Calculated properties

We ran r2SCAN on Au2ZrSn [P4/mmm] and found that its theoretical energy gap including spin-orbit interaction is 0.00 eV. When RhNi2Ge [P4/mmm, tetragonal] is calculated with r2SCAN, the average Bader volume per Ni atom is 10.7 Å³, the average Bader volume per Rh atom is 14.8 Å³ and the average Bader volume per Ge atom is 12.3 Å³. We ran r2SCAN on Co2USi2 [I4/mmm, tetragonal] and found that its N_6d(E_F) of U in states/(eV·U atom) is 0.32, its N_5f(E_F) of U in states/(eV·U atom) is 1.11, its N_3d(E_F) of Co in states/(eV·Co atom) is 0.45 and its N_3p(E_F) of Si in states/(eV·Si atom) is 0.15. We ran r2SCAN on CuCaF6 [R-3m, rhombohedral] and found that its volume-normalised absorption cross-section of a small spherical particle in water over 400–700 nm is 21 μm²/μm³ and its volume-normalised absorption cross-section of a small spherical particle in water over 700–1350 nm is 8.8 μm²/μm³. We ran r2SCAN on LaPtCuGe2 [I-4m2] and found that its real part of the dielectric function at 633 nm is 1.1 and its optical dielectric constant (imaginary part, 633 nm) is 13. When SnZnP4O12 [C2/c, monoclinic] is calculated with r2SCAN, the m_e* is 1.50 m0. We ran r2SCAN on ZrTi2NiPd3As4 [Pm] and found that its Drude plasma energy ħΩ_p is 0.88 eV, its √⟨v_F²⟩ is 1.74 ×10⁵ m/s, its product of electrical resistivity ρ and carrier mean free path λ is 125 ×10⁻¹⁶ Ω m², its lowest plasma frequency ω_p is 0.68 eV, its maximum plasma energy ħω_p is 1.03 eV and its ρ × λ (best axis) is 98.2 ×10⁻¹⁶ Ω m². When Ga2Pd4HfSc [P-6m2, hexagonal] is calculated with r2SCAN, the V_zz(Sc) is -2.38 ×10²¹ V/m², the Sc-site field-gradient asymmetry parameter is 0.00, the unsigned quadrupole coupling constant (QCC) of Sc is 12.7 MHz, the highest nuclear quadrupole resonance frequency of scandium is 2.71 MHz, the V_zz(Hf) is -13.0 ×10²¹ V/m² and the Hf-site field-gradient asymmetry parameter is 0.00. When NiTeO4 [Imma] is calculated with HSE06, the theoretical direct gap E_g^dir is 2.71 eV and the theoretical energy gap including spin-orbit interaction is 2.44 eV. We ran HSE06 on K2CrH2F8 [P21/c] and found that its maximum magnitude of the atomic-sphere moment μ(Cr) is 1.63 μB. When CeNaP2O7 [Pnma, orthorhombic] is calculated with r2SCAN+U, the hydrostatic pressure coefficient of the energy gap is -3.7 meV/GPa, the theoretical hydrostatic deformation potential of the gap (dE_g/dlnV) is 0.26 eV, the theoretical dE_g^dir/d ln V is 0.21 eV, the logarithmic volume derivative of the magnetic moment is 0.02 and the K is 71.4 GPa. When CrPoCl [Pmmn, orthorhombic] is calculated with r2SCAN+rVV10, the N(E_F) including spin-orbit coupling is 0.28 per eV per atom.